Formula, Symmetry, Case, Method, Remark, Result
ThNi2H2, P6/mmm, -, PBEsol with spin–orbit coupling, -, Eliashberg coupling constant λ 0.46; partial λ of the lowest three phonon branches relative to λ_tot 46 %; critical temperature for superconductivity 0.70 K; anisotropic superconducting transition temperature 0.81 K; Tc^McMillan 0.97 K; Tc^AD 0.99 K
β-Zn2V2O7, C2/m, n-type carriers, HSE06 with spin–orbit coupling, -, maximum PF/τ at 300 K 20 ×10¹⁰ W/(m K² s); maximum PF/τ at 600 K 35 ×10¹⁰ W/(m K² s); maximum PF/τ at 900 K 41 ×10¹⁰ W/(m K² s)
Sr4Ru4O11, P1, -, DFT (r2SCAN), -, μ_0M_s 0.38 T; Fermi-level spin polarization -100 %
MgAlCrS4, Imma, at T = 600 K, DFT (r2SCAN), -, frequency ω at which the normalized cumulative κL of 100 nm grains reaches 50% 89 cm-1; frequency ω at which the normalized cumulative κL of 100 nm grains reaches 90% 248 cm-1
NbAs, P-6m2, -, DFT (r2SCAN), -, mean Nb on-site force constant 244 N/m; mean As on-site force constant 203 N/m
CoSnO3, R3c, at T = 300 K, r2SCAN+U, -, force from third-order IFCs as % of that from second-order IFCs at classical thermal displacements 15; percentage of the inverse lifetime of heat-carrying phonons due to four-phonon collisions 5; percentage of lattice thermal conductivity from wave-like tunnelling 2
BaCoTeO6, C2, -, r2SCAN+U and HSE06, signs depend on the cell's orientation, piezoelectric strain coefficient d14 -0.6 pC/N; piezoelectric strain coefficient d16 -3.8 pC/N; piezoelectric strain coefficient d21 -3.4 pC/N; piezoelectric strain coefficient d22 3.4 pC/N; piezoelectric strain coefficient d23 0.3 pC/N; piezoelectric strain coefficient d25 6.2 pC/N
BaZnPF, P4/nmm, n-type carriers, r2SCAN with spin–orbit coupling, "The undoped crystal's own electrons and holes change the coefficient by 10 μV/K or more up to 10¹⁸ per cm³ at 900 K, and the second set's often at heavier doping and lower temperature too. Those values hang on the gap, and on giving electrons and holes the same relaxation time. r2SCAN usually makes a gap too narrow. HSE06 gives these bands a gap of 1.19 eV", thermopower at 900 K for a doping level of 1e+18 cm⁻³ -284 μV/K; thermopower at 900 K for a doping level of 1e+19 cm⁻³ -310 μV/K; thermopower at 900 K for a doping level of 1e+20 cm⁻³ -130 μV/K